crystal & space group & case & functional & remark & result \\
\hline
monoclinic Ni4Pt3Fe2 & C2/m, no. 12 & - & HSE12 & doubtful: the cell isn't fully relaxed & calculated band gap 0.00 eV \\
Mg2Zn3Se4Te & R3m & (11-20) surface, 6.2 Å film & WC & - & electron affinity χ 3.32 eV \\
orthorhombic Ba2CdAsBi & Cmc21, no. 36 & (110) face, film thickness 9.1 Å & HISS & - & electron affinity χ 1.83 eV \\
orthorhombic Ca2GeP2 & Cmc21, no. 36 & (100) face, film thickness 7.6 Å & r2SCAN & - & IP 3.33 eV \\
orthorhombic Au3Ag3Ti4 & Cmmm, no. 65 & - & MACE-MPA-0 (machine-learned potential) & - & volume per atom 17.3 A^3/atom \\
tetragonal GaMoO4 & I41md, no. 109 & - & optB88-vdW & - & magnetization M 0.14 μB/atom \\
Sc6WSb2 & P31m & neutral Sb-on-Sc antisite (12-fold site), 27-atom cell, from the pure elements & SevenNet-l3i5 (machine-learned potential) & - & formation energy 0.69 eV \\
tetragonal Al2Co2RhIrMn2 & P-4m2, no. 115 & In_{Ir} center, 1 in every 4 substituted & r2SCAN & - & N(E) within ~0.4 eV of E_F 0.448 states/eV per atom; spin polarisation of the electronic states near the Fermi level 31.39 %; total spin moment per cell 36.84 Bohr magnetons; largest on-site spin moment 3.496 Bohr magnetons \\